Computed values

Calculations on Chevrel phase LiMo6Se8 (R-3) (r2SCAN structure) with r²SCAN + SOC yield a ballistic conductance per area (across the (0001) plane) of 0.165 ×10¹⁵ S/m², a ballistic conductance per area (across the (10-10) plane) of 0.171 ×10¹⁵ S/m², a ballistic conductance per area (across the (11-20) plane) of 0.164 ×10¹⁵ S/m² and a ballistic conductance per area (across the (10-11) plane) of 0.161 ×10¹⁵ S/m².
With r2SCAN, we obtain for WTe2 (Pmn21) (r2SCAN structure, axes a < b < c) (remark: without dispersion, so weakly bound layers or chains may lie too far apart; its Fermi surface is small, so slight doping could change this greatly) a ballistic conductance per area (across the (111) plane) of 0.0392 ×10¹⁵ S/m².